First-principles data

According to HSE06, BaB2PbO6 [R-3] (+2% (10-10) biaxial strain) has a calculated smallest direct gap of 3.945 eV.